Task: estimate the r²SCAN+rVV10 result for the reaction [C6H17N2Si]* + Mo(CO)6 → [C6H17N2Si]Mo(CO)5* + CO at a full inhibitor layer of bis(dimethylamino)dimethylsilane (bound by SiMe2(NMe2)2 → SiC6H17N2* + ½ H2; 2.0 per nm²) on bare Mo(110) surface (in-plane cell area 1.54 nm²) (remark: an unconfirmed saddle; other bonds change too).
Answer: Mo–N distance between the reacting atoms in the transition state 2.47 angstrom and Mo–C distance between the reacting atoms in the transition state 2.58 angstrom

Q: What does r²SCAN+rVV10 give for the reaction [C6H4N3]* + Mo(CO)6 → [C6H4N3]Mo(CO)5* + CO at a full inhibitor layer of benzotriazole (bound by benzotriazole + NH2* → C6H4N3* + NH3; 3.4 per nm²), less one molecule per cell, on a-Si₃N₄ with an areal density of 4.3 per nm² for NH₂ and 4.3 per nm² for NH (in-plane cell area 1.16 nm²) (remark: an unconfirmed saddle; one patch of a glass that a learned potential made; the slab has a lower form)?
A: The Mo–N distance between the reacting atoms in the transition state is 3.46 angstrom and the Mo–C distance between the reacting atoms in the transition state is 3.42 angstrom.

Task: estimate the r²SCAN+rVV10 result for the reaction [C5H4N]* + Mo(NtBu)2(NMe2)2 → NMe2* + [C5H4N]Mo(NtBu)2(NMe2)* (Mo(NtBu)2(NMe2)2 = bis(tert-butylimido)bis(dimethylamido)molybdenum) at a full inhibitor layer of pyridine (bound by pyridine → C5H4N* + ½ H2; 4.7 per nm²), less one molecule per cell, on bare W(110) surface (in-plane cell area 1.48 nm²).
Answer: shorter reacting Mo-N distance at the transition state 2.34 angstrom, d_long(Mo-N) of the reacting pairs at the TS 2.41 angstrom and N–W distance between the reacting atoms in the transition state 2.94 angstrom

Q: What does r²SCAN+rVV10 give for the reaction [C2H2N3]* + MoO2Cl2 → Cl* + [C2H2N3]MoO2Cl at a full inhibitor layer of 1,2,4-triazole (bound by triazole + OH* → C2H2N3* + H2O; 3.4 per nm²), less one molecule per cell, on amorphous SiO₂ film surface with an areal OH density of 4.1/nm² (in-plane cell area 1.45 nm²) (remark: one patch of a glass that a learned potential made; the slab has a lower form)?
A: The Mo–N distance between the reacting atoms in the transition state is 3.01 angstrom, the Cl–Si distance between the reacting atoms in the transition state is 2.05 angstrom, the Mo–Cl distance between the reacting atoms in the transition state is 3.04 angstrom and the N–Si distance between the reacting atoms in the transition state is 2.81 angstrom.